First-principles data

formula	case	theory	remark	enthalpy of mixing from the two-dimensional end members PtTe2 and PtS2 of the same structure type [meV atom⁻¹]
PtTeS	atomically thin sheet	rSCAN	doubtful: it includes the strain energy of another functional's geometry	41.09